optB88-vdW run on InLiH2F2 (R3m, no. 160), under 4 GPa pressure finished: direction-averaged hole mass mh (harmonic mean) = 0.805 m0
DFT-PBE run on LiAg2Al2 (P4/nmm, no. 129) (remark: doubtful) finished: mean density of states in a window of roughly ±0.2 eV centred on EF = 0.396 states/eV per atom
DFT-PBEsol run on Ti2Ge (Fd-3m) finished: mean density of states in a window of roughly ±0.4 eV centred on EF = 0.967 states/eV per atom
DFT-PBE run on Pt3NiGeSi3 (Pm, no. 6) finished: mean density of states in a window of roughly ±0.2 eV centred on EF = 0.280 states/eV per atom